First-principles data

When solid Pr(diglyme)(hfac)3 (disordered molecular crystal modeled as ordered, space group P21/c, 4 formula units in the primitive cell) is calculated with rev-vdW-DF2, the average Pr–O bond length is 2.519 Å, the minimum intermolecular F–H distance is 2.42 Å, the minimum intermolecular O–H distance is 2.51 Å and the closest approach of fluorine atoms in different molecules is 2.79 Å.